First-principles data

Q: What does HSE06 give for Re on Al's site in wurtzite AlN in P63mc (charge -1, spin 5/2, about C3v symmetry, nucleus: Al with 4 N at 1.85 to 1.90 Å, 3.22 Å from the atom with the most spin, mean of 3 alike)?
A: The aluminum-27 nuclear quadrupole coupling eQV_zz/h is -2.46 MHz, the quadrupolar asymmetry parameter η_Q is 0.68, the net unpaired spin inside the atomic Voronoi polyhedron is 0.018 electrons, the local s-channel spin population (PAW-sphere projection) is 0.003 electrons, the spin-up minus spin-down p occupation in the atom's PAW sphere is 0.004 electrons and the d contribution to the site's PAW-sphere spin magnetisation is 0.004 electrons.

Q: What does PBEsol on HSE06 geometries give for a Hf_Al-N_O pair in θ-Al2O3 (charge -1, spin 1/2, on the Al site with 6 O at a mean 1.93 Å and the O site with 4 Al at a mean 1.93 Å, about Cs symmetry, nucleus: Al with 4 O at 1.75 to 1.80 Å, 2.98 Å from the atom with the most spin, mean of 2 alike)?
A: The aluminum-27 nuclear quadrupole coupling eQV_zz/h is -5.42 MHz and the net unpaired spin inside the atomic Voronoi polyhedron is 0.111 electrons.